Simulation summary

We ran TM on a Ge-for-Sb substitution (site 4 of 4) in In4CdSb4S in Cm (1 out of 12) (remark: doubtful: it includes the strain energy of another functional's geometry) and found that its substitutional energy is 0.91 eV.
We ran r2SCAN on As substituting for Pb in inverse perovskite Ba3PbO in Pm-3m (1 in 7) and found that its substitutional energy is -0.40 eV.
When Au substituting for Pt in L12 Pt3In in Pm-3m (1 in 24) is calculated with PBEsol, the substitutional energy is 0.26 eV.
We ran PET-OMat-S (machine-learned potential) on V substituting for Pt (4-fold site) in Pt2Si in P31m (1 in 18) and found that its substitutional energy is 1.02 eV.
We ran PET-OMat-S (machine-learned potential) on a Sc-for-Nb substitution in fergusonite NbYO4 in C2/c (1 out of 4) and found that its substitutional energy is 2.97 eV.
We ran r2SCAN+rVV10 on a Fe-for-vanadium substitution in mcbirneyite (V2Cu3O8) (1 out of 4) and found that its substitutional energy is 5.84 eV.
We ran MS-B86bl on a S-for-Se substitution (6-fold site) in As8Se3 in R-3m (1 out of 12) (remark: doubtful: it includes the strain energy of another functional's geometry) and found that its substitutional energy is 0.12 eV.
We ran r2SCAN on Cu substituting for Zn (site 2 of 2) in BeZnTe2 in Cm (1 in 8) and found that its substitutional energy is 1.30 eV.
We ran HSE06+D3(BJ) on a P-for-Se substitution (site 1 of 4) in MoTaS2Se2 in P3m1 (1 out of 12) (remark: doubtful: it includes the strain energy of another functional's geometry) and found that its substitutional energy is 1.60 eV.
We ran vdW-DF-cx on Ga substituting for Ge in Y5Ge3 in P63/mcm (1 in 12) (remark: doubtful: it includes the strain energy of another functional's geometry) and found that its substitutional energy is 0.93 eV.
When Si substituting for Ga (next to 1 Au and 2 Ga) in Sc3Au2Ga4 in C2/m (1 in 16) is calculated with r2SCAN, the substitutional energy is 0.27 eV.
We ran PBEsol on a La-for-Ba substitution in Ag2BaSb2 in Cmme (1 out of 6) and found that its substitutional energy is 0.20 eV.
We ran PBEsol on a Pb-for-Ge substitution (site 1 of 3) in Rh5Ge7 in I4mm (1 out of 21) and found that its substitutional energy is 1.04 eV.
We ran optB88-vdW on a Mn-for-vanadium substitution (site 1 of 2) in GaV4SiN2 in P-6m2 (1 out of 16) (remark: doubtful: it includes the strain energy of another functional's geometry) and found that its substitutional energy is 0.99 eV.
When a Fe-for-Ti substitution in L12 Pd3Ti (1 out of 8) is calculated with PBEsol (remark: doubtful), the substitutional energy is 2.01 eV.
When a Co-for-Cr substitution (next to 2 Cr and 6 V) in Mn2Cr3V3 in Pmmm (1 out of 12) is calculated with r2SCAN (remark: doubtful: the cells may be in different spin or electronic states, so their differences needn't come from the stated change), the substitutional energy is -3.71 eV.
We ran AM05 on Mn substituting for Si (next to 3 Ge and 1 Si) in SiGe in Cm (1 in 18) (remark: doubtful: it includes the strain energy of another functional's geometry) and found that its substitutional energy is 2.39 eV.
When Br substituting for S (site 3 of 3) in Mg2Pb2S3Se in Pm (1 in 12) is calculated with TM, the substitutional energy is 0.74 eV.
We ran r2SCAN on a Co-for-Ir substitution in IrTi2Si2 in P4/mbm (1 out of 8) and found that its substitutional energy is 1.15 eV.
When a Co-for-Ni substitution in SnNi2Sc5 in Fmmm (1 out of 8) is calculated with PBEsol, the substitutional energy is 0.28 eV.
When an As-for-Sb substitution (next to 3 Ga and 1 In) in Ga3InPSb3 in P1 (1 out of 12) is calculated with GAM (remark: doubtful: it includes the strain energy of another functional's geometry), the substitutional energy is -0.28 eV.
We ran PBEsol on a Ga-for-Pt substitution in moncheite (PtTe2) (1 out of 9) and found that its substitutional energy is 0.74 eV.
We ran HSE06 on a Si-for-O substitution (3-fold site) in monoclinic ZrO2 in P2_1/c (1 out of 16) and found that its substitutional energy is 9.62 eV.
We ran r2SCAN+rVV10 on a Sb-for-As substitution in TiHfAsP in P-3m1 (1 out of 8) and found that its substitutional energy is 1.15 eV.